Simulation summary

PBEsol on r2SCAN+rVV10 geometries predicts that a rutile cell of 16 TiO2 formula units with 2 Ti replaced with Al and 1 O atom removed ((110) film with in-plane lattice fixed to MoO2, most favorable arrangement found, C2 symmetry, a ≤ b in the ideal rutile frame) (remark: not checked against measurements; the rutile cell can't hold a distortion that may lower it; for one orientation of the dopants) has a mean Born effective charge Z*aa of Al of 3.67 e, an average Z*bb(Al) of 3.67 e, an average c-axis Born charge of aluminum of 3.59 e, a mean Born effective charge Z*aa of Ti of 5.07 e, an average Z*bb(Ti) of 5.07 e and an average c-axis Born charge of titanium of 7.03 e.
PBEsol on r2SCAN+rVV10 geometries predicts that TiO2:Al,F (rutile, 1 Al_Ti + 1 F_O in 8 f.u.) (most stable arrangement found, (110)-oriented film, +2% in-plane biaxial strain, P1 symmetry, axes of the ideal rutile cell, a ≤ b) (remark: not checked against measurements) has a mean Born effective charge Z*aa of Al of 3.56 e, an average Z*bb(Al) of 3.60 e, an average c-axis Born charge of aluminum of 3.90 e, a mean Born effective charge Z*aa of Ti of 5.64 e, an average Z*bb(Ti) of 5.65 e and an average c-axis Born charge of titanium of 6.63 e.
PBEsol on r2SCAN+rVV10 geometries gives perovskite CaTiO3:La,Al (6 La_Ca + 6 Al_Ti per 8 f.u.) (one quasi-random cell, stress-free, space group Amm2, pseudocubic axes a ≤ b ≤ c) (remark: not checked against measurements) a mean Born effective charge Z*aa of Al of 2.93 e, an average Z*bb(Al) of 3.21 e, an average c-axis Born charge of aluminum of 3.21 e, a mean Born effective charge Z*aa of Ti of 6.63 e, an average Z*bb(Ti) of 5.19 e and an average c-axis Born charge of titanium of 5.19 e.
PBEsol on r2SCAN+rVV10 geometries gives a rutile cell of 16 TiO2 formula units with 2 Ti replaced with Al and 1 O atom removed ((110) film with 50% of its lattice mismatch to RuO2 taken up as strain, most stable arrangement identified, monoclinic Cm, axes as in ideal rutile, taking a ≤ b) (remark: not checked against measurements; the rutile cell can't hold a distortion that may lower it; for one orientation of the dopants) a mean Born effective charge Z*aa of Al of 3.95 e, an average Z*bb(Al) of 3.95 e, an average c-axis Born charge of aluminum of 3.49 e, a mean Born effective charge Z*aa of Ti of 5.56 e, an average Z*bb(Ti) of 5.56 e and an average c-axis Born charge of titanium of 6.81 e.
PBEsol on r2SCAN+rVV10 geometries gives (Al, H) co-doped rutile TiO2 (1 Ti-site Al and 1 interstitial H in 8 f.u.) ((101) film strained to lattice-match MoO2, minimum-energy configuration among those sampled, P1 space group, ideal rutile coordinate system) (remark: not checked against measurements; for one orientation of the dopants) a mean Born effective charge Z*aa of Al of 3.42 e, an average Z*bb(Al) of 3.64 e, an average c-axis Born charge of aluminum of 3.95 e, a mean Born effective charge Z*aa of Ti of 5.09 e, an average Z*bb(Ti) of 5.19 e and an average c-axis Born charge of titanium of 6.80 e.
PBEsol on r2SCAN+rVV10 geometries gives perovskite SrHfO3 with 2 Al for Hf and 1 O vacancy in 8 formula units (lowest arrangement found, stress-free, space group Amm2, pseudocubic axes a ≤ b ≤ c) (remark: not checked against measurements) a mean Born effective charge Z*aa of Al of 3.61 e, an average Z*bb(Al) of 3.61 e, an average c-axis Born charge of aluminum of 2.11 e, a mean Born effective charge Z*aa of O of -2.61 e, an average Z*bb(O) of -2.61 e and an average c-axis Born charge of oxygen of -2.56 e.
PBEsol on r2SCAN+rVV10 geometries predicts that TiO2:Al,F (rutile, 1 Al_Ti + 1 F_O in 8 f.u.) ((101) film strained to lattice-match IrO2, minimum-energy configuration among those sampled, P1 space group, ideal rutile coordinate system) (remark: not checked against measurements; for one orientation of the dopants) has a mean Born effective charge Z*aa of Al of 3.64 e, an average Z*bb(Al) of 3.54 e, an average c-axis Born charge of aluminum of 3.85 e, a mean Born effective charge Z*aa of Ti of 5.95 e, an average Z*bb(Ti) of 5.69 e and an average c-axis Born charge of titanium of 6.90 e.
PBEsol on r2SCAN+rVV10 geometries predicts that a rutile cell of 16 TiO2 formula units with 2 Ti replaced with Al and 1 O atom removed (lowest arrangement found, (110) film at -2% biaxial strain, space group Fmm2, the ideal rutile cell's axes a ≤ b) (remark: not checked against measurements; the rutile cell can't hold a distortion that may lower it; for one orientation of the dopants) has a mean Born effective charge Z*aa of Al of 3.89 e, an average Z*bb(Al) of 3.89 e, an average c-axis Born charge of aluminum of 3.43 e, a mean Born effective charge Z*aa of Ti of 5.33 e, an average Z*bb(Ti) of 5.33 e and an average c-axis Born charge of titanium of 6.94 e.
PBEsol on r2SCAN+rVV10 geometries predicts that a rutile cell of 8 TiO2 formula units with 2 Ti replaced with Al and 1 O atom removed ((110) film with 50% of its lattice mismatch to MoO2 taken up as strain, most stable arrangement identified, monoclinic Cm, axes as in ideal rutile, taking a ≤ b) (remark: not checked against measurements) has a mean Born effective charge Z*aa of Al of 3.41 e, an average Z*bb(Al) of 3.41 e, an average c-axis Born charge of aluminum of 3.53 e, a mean Born effective charge Z*aa of Ti of 5.15 e, an average Z*bb(Ti) of 5.15 e and an average c-axis Born charge of titanium of 6.51 e.
PBEsol on r2SCAN+rVV10 geometries predicts that Al/Cl co-substituted anatase TiO2 with 2 Al on the Ti sublattice and 2 Cl on the O sublattice per 8 f.u. (lowest-energy configuration found, relaxed to zero stress, space group P-1, parent anatase axes with a ≤ b) (remark: not checked against measurements) has a mean Born effective charge Z*aa of Al of 3.74 e, an average Z*bb(Al) of 3.72 e, an average c-axis Born charge of aluminum of 2.59 e, a mean Born effective charge Z*aa of Ti of 5.62 e, an average Z*bb(Ti) of 5.51 e and an average c-axis Born charge of titanium of 4.07 e.